Computed values

BiSb7O4S8 in I4mm, No. 107 by HSE06+D3(BJ) (remark: doubtful: it includes the strain energy of another functional's geometry) => Bi2OS2–Sb2OS2 mixing energy (P4/nmm endmembers as reference) -14.33 meV/atom
Bi3Sb5O4S8 in Imm2, No. 44 by PBEsol+D3 (remark: doubtful: it includes the strain energy of another functional's geometry) => Bi2OS2–Sb2OS2 mixing energy (P4/nmm endmembers as reference) -4.065 meV/atom